DFT results

C2MgSSc4 (No. 187), neutral vacancy on the scandium sublattice (6-fold site), 32-atom cell, from the pure elements; rev-vdW-DF2 (remark: doubtful: it includes the strain energy of another functional's geometry); E_f 5.2 eV
AsSU (No. 139), neutral vacancy on the sulfur sublattice, 30-atom cell, from the pure elements; DFT (r2SCAN) (remark: doubtful); E_f 4.5 eV
CoFe14Pt (No. 221), neutral cobalt on the iron site (site 1 of 3), 32-atom cell, from the pure elements; SevenNet-l3i5 (machine-learned potential); E_f -0.2 eV
Ru2PtGa4 (I4/mmm), neutral Ru-on-Ga antisite, 28-atom cell, from the pure elements; DFT-PBEsol; E_f 2.0 eV
TiSiC2 (P-4m2), neutral Si vacancy, 32-atom cell, from the pure elements; hybrid DFT (HSE06) (remark: doubtful: it includes the strain energy of another functional's geometry); E_f 8.2 eV
As2BaFeRh (No. 119), neutral rhodium on the arsenic site, 25-atom cell, from the pure elements; DFT-PBEsol (remark: doubtful); E_f 2.3 eV
AgAl9CuTi (No. 99), neutral vacancy on the aluminum sublattice (next to 8 Al, 2 Cu and 2 Ti), 24-atom cell, from the pure elements; mBEEF (remark: doubtful: it includes the strain energy of another functional's geometry); E_f 1.2 eV
NiSiTa (No. 189), neutral vacancy on the silicon sublattice (next to 3 Ni and 6 Ta), 27-atom cell, from the pure elements; r2SCAN+rVV10; E_f 3.0 eV
RuRh3 (Pm-3m), neutral Ru vacancy, 32-atom cell, Rh-rich; vdW-DF-cx (remark: doubtful: it includes the strain energy of another functional's geometry); E_f 1.6 eV
ferroelectric RbH2PO4 (Fdd2), neutral Rb vacancy, 32-atom cell, from the pure elements; DFT-PBEsol; E_f 5.5 eV
Sr2Pd5P2 (P4/mmm), neutral Pd vacancy (12-fold site), 36-atom cell, from the pure elements; DFT-PBEsol; E_f 1.0 eV
Ge3Mo12Pt (No. 47), neutral vacancy on the molybdenum sublattice (site 3 of 5), 32-atom cell, from the pure elements; r2SCAN+rVV10+SOC (remark: doubtful: it includes the strain energy of another functional's geometry); E_f 2.8 eV
BiGe3Sc8Te4 (No. 166), neutral vacancy on the tellurium sublattice (site 2 of 2), 32-atom cell, from the pure elements; PET-OMAD-S (machine-learned potential); E_f 3.7 eV
ordered Si0.5Sn0.5 (No. 44), neutral vacancy on the tin sublattice (site 3 of 5), 30-atom cell, Sn-rich; hybrid DFT (HSE06) (remark: doubtful: it includes the strain energy of another functional's geometry); E_f 2.7 eV
BaMo2F8 (Immm), neutral F vacancy (site 1 of 3), 33-atom cell, from the pure elements; DFT-PBEsol (remark: not the ground state); E_f 5.3 eV
Cr5V3 (No. 65), neutral vacancy on the chromium sublattice (site 3 of 3), 32-atom cell, V-rich; hybrid DFT (HSE06) (remark: doubtful: it includes the strain energy of another functional's geometry); E_f 3.3 eV